With PET-OMat-S (machine-learned potential), we obtain for TaCu3Se4 (No. 215) a lowest optical phonon at the zone centre (negative if imaginary) of 69.26 cm⁻¹. With DFT (PBE), we obtain for hcp Au (No. 194) (biaxially strained by +1% in the (11-20) plane) a lowest optical phonon at the zone centre (negative if imaginary) of 33.11 cm⁻¹. With DFT-LDA, we obtain for ZnTe (No. 186) a lowest optical phonon at the zone centre (negative if imaginary) of 29.97 cm⁻¹. Calculations on SiO2 (No. 74) (biaxially strained by +1.6% in the (100) plane) with CHGNet 0.3.0 (machine-learned potential) yield a lowest optical phonon at the zone centre (negative if imaginary) of 75.48 cm⁻¹.